[ωB97M-V/SMD//B3LYP-D4] the second transition state in the aqueous cleavage of the Si-O bond of Si(OSiH3)2(OH)-OSiH3 (a cluster model of SiO2) by water (helped by ethylenediamine), 3 further explicit waters, etchant at 1 mol/L, associative path; at this point: H transfer: Si-O WBO (bond to leaving group) = 0.53, IAO atomic charge at the Si centre = 1.84 e, partial charge on the leaving oxygen from intrinsic atomic orbital analysis = -1.02 e
[r2SCAN ΔSCF on r2SCAN+rVV10 geometries] clean Ru(0001) surface, C atom (bonded to 3 H and C; one of 2 alike) of intact adsorbed tricarbonyl(2,3-dimethylbutadiene)ruthenium, surface coverage 0.99 nm⁻² (remark: not checked against measurements; at best metastable, as a reacted form is lower): initial-state part of the C 1s shift (relative to C bonded to 3 H and C in gaseous Ru(dmbd)(CO)3, after adding the adsorbate-free surface's work function) = 0.54 eV
[optB88-vdW//r2SCAN+rVV10] bare W(110), reaction MoCl5 → MoCl4* + Cl* at a full inhibitor layer of benzenethiol (bound by PhSH → C6H5* + S* + ½ H2; 2.0 per nm²), less one molecule per cell,, 1.48 nm² cell (remark: not checked against measurements; from a constrained structure, not a true saddle): saddle-point energy relative to the isolated reactants = -5.14 eV, transition-state destabilization by the inhibitor (positive if raised), inhibited minus uninhibited surface at their respective best sites = 0.85 eV
[r2SCAN+rVV10] TiN(100) (clean surface), bis(ethylcyclopentadienyl)ruthenium adsorbed on a full inhibitor layer of pyridine (bound by pyridine → C5H4N* + ½ H2; 4.5 per nm²), less one molecule per cell,, slab cell with a surface area of 1.78 nm² (remark: not checked against measurements; its electronic state is in doubt): molecular adsorption energy (negative if bound) = -0.66 eV
[r2SCAN with an RPA correction] SiC (P63mc), quadruple Shockley stacking fault (4,4) on (0001), 4H polytype, Zhdanov numbers counted towards the Si face (remark: not checked against measurements): fault energy per unit area = -12.5 mJ/m²
[HSE06 + a hydrogenic model with r2SCAN's band mass] rutile TiO2 (P42/mnm), interstitial Si (remark: a lower state may be missing; the host's gap is unsure; this method missed its lab check): (4+/3+) charge transition level above the VBM = 3.39 eV, (4+/3+) charge transition level below the CBM = 0.02 eV
[HISS + transition-state theory with a kT/h prefactor] oxygen vacancy (V_O) close to the interface between amorphous SiO2 and amorphous InGaZnO4, 2.2 Å into the amorphous InGaZnO4 from interface 2, total charge 0, reaction: the O vacancy + H2 → 2 H on its cations (remark: one path at one site in one model; the products have a lower arrangement; not checked against measurements): log10 of the ZPE-corrected reverse rate constant in s⁻¹ at 125 °C = -4.3, log10 of the ZPE-corrected reverse rate constant in s⁻¹ at 400 °C = 3.0
[GGA-PBEsol] OH-covered monoclinic HfO2(-111) (2.3 terminal OH nm⁻², 2.3 bridging OH nm⁻²), band of the bend of OH bonded to two Hf (mixed with the W-O stretch of O bonded to W; the highest in wavenumber of 4 such; one mode per cell) at the reacting site after the step O-H* + WF6 → O-WF5* + HF, A_cell = 1.3 nm² (remark: not checked against measurements; the product may have lower forms): IR intensity per cell from the dynamic dipole normal to the surface = 0.9 km/mol